Calculated properties

At the r²SCAN+rVV10 level, the reaction H2S(g) → S(surface) + H2(g) on reconstructed clean C54-TiSi2(001) after adsorption of 11.5 S per nm² (1.57 nm² surface cell) (remark: not checked against measurements; a rebuilt layer, which a real surface needn't reach) shows a mean energy of reaction for building up this coverage from zero of -1.36 eV.

According to r2SCAN, InGaZnO4 (R3m) with Br on 6.25% of the O sites (3.1×10²¹ cm⁻³) (crystal with Ga and Zn in separate layers, periodic array of neutral dopants, site beside 1 Ga and 3 Zn, at the undoped r2SCAN lattice, site symmetry 3m, no spin-orbit coupling) (remark: not checked against measurements; the structure may be peculiar to so small a cell) has a retained spectral weight (unfolded band, Fermi surface) of 66 %, a bromine admixture in the band at the Fermi energy of 1.0 % and a fraction of the band on the replaced host atom prior to doping, at the Fermi surface of 2.6 %.

According to HSE06-D3(BJ)//r²SCAN+rVV10 with a CCSD(T) cluster correction, the etch step (*Ge)2(*SiH)Ge• + HCl(g) → (*Ge)2(*SiH)GeCl + H(g) (the dangling bond taking Cl from HCl) on H-terminated Si0.5Ge0.5(100)-(2×1) with one H per dimer atom (1.22 nm² surface cell) (remark: this method missed its lab check on barriers; one random arrangement of the alloy; semilocal DFT tends to lower or remove radicals' barriers) has an E(TS) − E(adsorbed reactants) of 1.27 eV, a TS energy relative to isolated reactants of 1.09 eV, a reverse barrier height measured from the adsorbed product state of 0.26 eV and a ΔE_overall (maximum of later-state minus earlier-state energy, incl. desorption) of 1.27 eV.

At the r²SCAN-D4//ωB97X-D3(BJ) level, the gas-phase reaction Ru(EtCp)(dmpd) + Si(NH2)4 → Ru(dmpd)(NH2) + Si(NH2)3(cyclo[C(CH2CH3)CHCHCHCH]) (second reactant: a molecular model of an amino group; surface modeled: silicon nitride; dmpd: 2,4-dimethylpentadienyl) (remark: not checked against measurements; another of the model's groups binds in the highest saddle, which may lie too low; a lower saddle may exist) shows an enthalpy change at 298 K from the separated reactants to the singlet activated complex of step 1 of 2 of 171.7 kJ/mol.

According to HSE06, substitutional C on the Si site next to substitutional Ti on the Si site in beta-trisilicon tetranitride (N↑ − N↓ equivalent to 0 μB at q = 0 and 1 μB at q = -1, higher-lying local minimum at q = -1) (remark: such values missed their lab check) has an E_rel (q = 0, from the q = -1 geometry) of 0.77 eV, a S (q = 0, from the q = -1 geometry) of 11, an effective phonon energy ħΩ in charge state 0, along the 0/-1 configuration coordinate of 62 meV, an E_rel (q = -1, from the q = 0 geometry) of 0.76 eV, a S (q = -1, from the q = 0 geometry) of 11 and an effective phonon energy ħΩ in charge state -1, along the 0/-1 configuration coordinate of 59 meV.

According to r²SCAN+rVV10, the band of the Hf-O stretch of OH bonded to Hf (mixed with the bend of OH bonded to Hf; the higher in wavenumber of 2 such; one mode per cell) at the reacting site before the step Hf-O-H* + HfCl4 → Hf-O-HfCl3* + HCl (earlier: HfCl4 binds at O-H and loses Cl as HCl, then H2O replaces the grafted group's Cl with OH, releasing HCl (three times)) on (101) surface of α-cristobalite SiO2 with 4.9 Q³ silanols/nm² (cell area 1.6 nm²) (remark: such values missed their lab check in r2SCAN+rVV10; less sure, as it couples to atoms that were held) has a harmonic frequency of 616 cm⁻¹.

At the harmonic transition-state theory on rev-vdW-DF2 level, the reaction Pt(CH3)(Cp)* → Pt(Cp)* + CH3* on Pt(111) (remark: this method missed its lab check on barriers) shows a log10 of the reverse reaction rate per site in s⁻¹ at unit coverages and 300 °C of 6.4.

At the ωB97M-V/SMD//B3LYP-D4 with no outer waters level, [Au(C2H3O2)2(H2O)2]⁺ dissolved in water (square planar, singlet, ligand bound by 2 carboxyl O; ligand, in any protonation state: acetate) shows an Au–O(carboxyl) Wiberg bond index of 0.46 and a Wiberg index of the gold–water bond of 0.37.

According to LC-ωPBE + transition-state theory with a kT/h prefactor, the •Si≡C3 defect near the interface of SiO2 on polar-face 4H-SiC in model 3 (0.6 Å into the 4H-SiC from interface 1, the Si face, (0001), of 4H-SiC against SiO2, total charge 0, reaction: Si• + NH3 → Si-NH2 + H) (remark: one path at one site in one model; the dangling bond's spin starts on another atom; the bonds that change differ from those named; the released atom ends up bonded, not free; not checked against measurements) has a lg(k_f/s⁻¹), ZPE-corrected, at 125 °C of 5.3, a lg(k_f/s⁻¹), ZPE-corrected, at 400 °C of 8.7, a log10 of the backward rate constant in s⁻¹, including ZPE correction, at 125 °C of -12.4 and a log10 of the backward rate constant in s⁻¹, including ZPE correction, at 400 °C of -1.8.

According to r²SCAN+rVV10, zinc-doped Hf0.5Zr0.5O2 in the polar Pca2_1 phase, Zn on 3.12% of cation sites with compensating V_O on 1.56% of O sites (biaxially strained (-2%) (001) film, single Zr16Hf15ZnO63 SQS, coherent polarization reversal, O-crossing path through Pbcm (cation planes traversed)) has a mean distance moved by the anions relative to the cations of 0.686 Å and an average dynamical charge per anion along the switching path of -1.95 e.

At the ωB97X-D3(BJ) level, an intermediate of the gas-phase ligand exchange Rh(acac)(cod) + SiCl4 → Rh(cod)Cl + SiCl3OC(CH3)(CHC(CH3)(O)) (singlet, with both the old and the new bonds; acac: acetylacetonate, cod: 1,5-cyclooctadiene) shows a Rh–O distance (bond broken in the reaction) of 2.13 Å, a Mayer bond order (MBO) of the Rh–O bond cleaved during the reaction of 0.27, a Si–Cl distance (bond broken in the reaction) of 2.42 Å, a Mayer bond order (MBO) of the Si–Cl bond cleaved during the reaction of 0.60, a distance between the Rh and Cl atoms that become bonded in the reaction of 2.41 Å and a bond order (Mayer) of the Rh–Cl bond formed on going from reactants to products of 0.54.

At the HSE06 level, substitutional Mg on the Al site next to substitutional Mg on the Al site in aluminium nitride (charge -1, spin 1/2, about Cs symmetry, nucleus: Mg with 4 N at 2.00 to 2.07 Å, part of the defect, 2.07 Å from the atom with the most spin) (remark: the isotropic part lacks core polarization) shows a ²⁵Mg Fermi contact term a_iso of 4.60 MHz and an axial component b of the ²⁵Mg hyperfine tensor (A_∥ = A_iso + 2b) of -1.21 MHz.